Computed values

A surface Ti atom (bonded to 4 O, and to 2 F of the adsorbate; 1.6 Å below the adsorbate-free surface's top heavy atom) beside reacted NF3 (split into NO (with O from the slab, with no bond to the surface) and 3 × F (on Ti)) on hydroxylated anatase TiO2 (001) facet with 4.7 singly coordinated OH groups per nm² (coverage 0.78 per nm²) was studied in r²SCAN+rVV10 (remark: the real surface's full reconstruction is left out; other products may be lower), where its shortest Ti–O bond length equals 1.75 angstrom, its Ti-O bond length (max) equals 2.06 angstrom, its shortest surface–adsorbate Ti–F distance equals 1.87 angstrom and its longest Ti–F(ads) bond length equals 2.01 angstrom.